According to r2SCAN, Lu$_2$OSeF$_2$ (R$\bar{3}$m, #166) has a calculated smallest direct gap of 3.272 eV.
At the LDA level, BeCd$_2$STe$_2$ (I$\bar{4}$m2, #119) shows a calculated smallest direct gap of 0.940 eV.
At the PBEsol level, RhGaS (Pmn2$_1$, #31) (+1% uniaxial strain parallel to [010]) shows a calculated smallest direct gap of 0.537 eV.
At the HSE06 level, BaAl2TiO6 (R-3) shows a calculated smallest direct gap of 5.106 eV.
At the WC level, Sr$_2$AsCl (R$\bar{3}$m, #166) (+3% biaxial strain parallel to (0001)) shows a calculated smallest direct gap of 1.265 eV.
At the HSE06 level, beta-Si$_3$N$_4$ (at 3 GPa) shows a calculated smallest direct gap of 6.089 eV. Experimentally, Si3N4 (c (cubic), Fd-3m) at ambient pressure has a band gap of 4.8 eV.
According to PBEsol, Mg$_2$Zn$_3$Se$_5$ (R3m, #160) (in the Mg$_2$Zn$_3$S$_5$ lattice) has a calculated smallest direct gap of 2.058 eV.
According to DD-r²SCANH, MgCdZn$_4$O$_6$ (P3m1, #156) has a calculated smallest direct gap of 2.528 eV.